First-principles data

When the band of the Mo-O stretch of O bonded to Mo (one mode per cell) at the reacting site after the step O-H* + O-MoO2Cl* → (O)2MoO2* + HCl (earlier: MoO2Cl2 binds at O-H and loses Cl as HCl) on hydroxylated monoclinic HfO2(001), with 7.6 bridging OH per nm² (1.1 nm² cell) is calculated with rev-vdW-DF2 (remark: not checked against measurements; the product may have lower forms), the infrared band strength per cell for out-of-plane polarisation is 100 km/mol.
We ran PBEsol on the band of the umbrella of CH3 bonded to O (one mode per cell) at the reacting site before the step OMe* + H* → MeOH (earlier: MeOH dissociates at a bond to H) on bare Mo(110) surface (slab model with a cell area of 1.1 nm²) (remark: not checked against measurements) and found that its infrared band strength per cell for out-of-plane polarisation is 5.5 km/mol.
When the band of the wag of NH2 bonded to Hf and Si (mixed with the twist of NH2 bonded to Hf and Si; the highest in wavenumber of 4 such; one mode per cell) at the reacting site after the step N-H* + HfBr4 → N-HfBr3* + HBr on β-phase Si$_{3}$N$_{4}$ (0001) surface with areal densities of 6.0 NH$_{2}$/nm² and 6.0 NH/nm² (slab model with a cell area of 1.5 nm²) is calculated with PBEsol (remark: not checked against measurements; the product may have lower forms; rough, from few k-points), the IR intensity per cell summed over both in-plane directions is 320 km/mol.
When the band of the O-H stretch of hydrogen-bonded OH bonded to Hf (mixed with the O-H stretch of weakly hydrogen-bonded OH bonded to Si; one mode per cell) at the reacting site after the step O-HfBr3* + H2O → O-HfBr2(OH)* + HBr (earlier: HfBr4 binds at O-H and loses Br as HBr) on α-cristobalite SiO$_{2}$(101) slab bearing 4.9 single silanols (≡Si-OH) per square nanometer of surface (slab model with a cell area of 1.6 nm²) is calculated with PBEsol (remark: not checked against measurements; the product may have lower forms), the infrared band strength per cell for out-of-plane polarisation is 120 km/mol.
When the band of the O-H stretch of weakly hydrogen-bonded OH bonded to Hf and three Mg (the higher in wavenumber of 2 such; one mode per cell) at the reacting site after the step O-H* + Hf(NMe2)4 → O-Hf(NMe2)3* + HNMe2 on hydroxylated MgO(111) at a bridging-OH coverage of 13.1 per nm² (slab model with a cell area of 0.9 nm²) is calculated with rev-vdW-DF2 (remark: not checked against measurements; the product may have lower forms), the infrared band strength per cell for out-of-plane polarisation is 4.2 km/mol.
When the band of the antisymmetric stretch of H bonded to B and Ru (the higher in wavenumber of 2 such; one mode per cell) at the reacting site after the step BH3 → BH2* + H* on bare Ru(0001) surface (slab model with a cell area of 1.0 nm²) is calculated with rev-vdW-DF2 (remark: not checked against measurements; the product may have lower forms), the infrared band strength per cell for out-of-plane polarisation is 1.7 km/mol.
We ran rev-vdW-DF2 on the band of the skeletal bend at C bonded to three C and Ru (the lower in wavenumber of 2 such; one mode per cell) at the reacting site after the step Ru(dmbd)(CO)3 → Ru(dmbd)(CO)2* + CO (dmbd = 2,3-dimethylbutadiene) on hydroxylated α-Al2O3(0001), with 15.3 bridging OH per nm² (1.4 nm² cell) (remark: not checked against measurements; the product may have lower forms) and found that its infrared band strength per cell for out-of-plane polarisation is 6.1 km/mol.
We ran r2SCAN+rVV10 on the band of the symmetric C-H stretch of CH3 bonded to Si (3 modes per cell) at the reacting site after the step N-H* + SiMe3(NMe2) → N-SiMe3* + HNMe2 on Si(100)-(2×1) with 0.5 ML NH$_{2}$ and 0.5 ML H (one of each on every dimer, NH$_{2}$ all on one side of the row) (slab model with a cell area of 1.2 nm²) (remark: not checked against measurements; the product may have lower forms) and found that its infrared band strength per cell for out-of-plane polarisation is 2.7 km/mol.
We ran rev-vdW-DF2 on the band of the bend of GeH bonded to B and two Ge (mixed with the Ge-B stretch of BH2 bonded to two Ge; skeletal bend at GeH bonded to B and two Ge; the lower in wavenumber of 2 such; one mode per cell) at the reacting site after the step BH3(g) → BH2* + H* (at the two atoms of one dimer (bare Ge and bare Ge)) on clean, 2×1-reconstructed (001) face of germanium (slab model with a cell area of 2.6 nm²) (remark: not checked against measurements; other bonds also changed, which the equation doesn't show; the product may have lower forms) and found that its infrared band strength per cell for out-of-plane polarisation is 0.3 km/mol.
When the band of the antisymmetric N-C stretch of CH3 bonded to N (one mode per cell) at the reacting site after the step SiMe3(NMe2) → SiMe3* + NMe2* on bare GaAs(110) (1.4 nm² cell) is calculated with rev-vdW-DF2 (remark: not checked against measurements; the product may have lower forms), the infrared band strength per cell for out-of-plane polarisation is 0.3 km/mol.
We ran PBEsol on the band of the Si-O stretch of O bonded to Ga and Si (one mode per cell) at the reacting site before the step O-H* + O-Si(SiCl3)Cl2* → (O)2Si(SiCl3)Cl* + HCl (earlier: Si2Cl6 binds at O-H and loses Cl as HCl; SiCl3 = trichlorosilyl) on amorphous InGaZnO$_{4}$ surface carrying 6.9 × 10¹⁴ OH/cm² (slab model with a cell area of 1.2 nm²) (remark: not checked against measurements; one small patch, and a learned potential made the glass) and found that its infrared band strength per cell for out-of-plane polarisation is 71 km/mol.
When the band of the bend of OH bonded to Al (mixed with the Al-O stretch of OH bonded to Al; one mode per cell) at the reacting site after the step O-H* + SiMe3(NMe2) → O-SiMe3* + HNMe2 on AlN(10$\bar{1}$0) passivated with one OH group on every outermost Al and one H atom on every outermost N (slab model with a cell area of 0.9 nm²) is calculated with rev-vdW-DF2 (remark: not checked against measurements; the product may have lower forms), the infrared band strength per cell for out-of-plane polarisation is 18 km/mol.
We ran rev-vdW-DF2 on the band of the skeletal bend at N bonded to two C and two Ir (mixed with the rock of CH3 bonded to N; the highest in wavenumber of 3 such; one mode per cell) at the reacting site after the step Hf(NMe2)4 → Hf(NMe2)3* + NMe2* on bare Ir(111) (1.0 nm² cell) (remark: not checked against measurements; the product may have lower forms) and found that its infrared band strength per cell for out-of-plane polarisation is 0.1 km/mol.
We ran PBEsol on the band of the bend of CH bonded to two C and two W (mixed with the bend of CH bonded to two C and W; C-C stretch of CH bonded to two C and W; the 3rd highest in wavenumber of 5 such; 2 modes per cell) at the reacting site after the step RuCp2 → Ru(C5H5)* + C5H5* on bare W(110) surface (slab model with a cell area of 1.1 nm²) (remark: not checked against measurements; the product may have lower forms) and found that its infrared band strength per cell for out-of-plane polarisation is 0.7 km/mol.
We ran PBEsol on the band of the O-H stretch of weakly hydrogen-bonded OH bonded to Ga (the lower in wavenumber of 2 such; 5 modes per cell) on GaN(0001) covered by 3/4 ML OH + 1/4 ML H$_{2}$O at Ga atop sites (slab model with a cell area of 1.0 nm²) (remark: not checked against measurements; the slab has an unscreened polarization field; another conformer than in r2SCAN+rVV10) and found that its infrared band strength per cell for out-of-plane polarisation is 26 km/mol.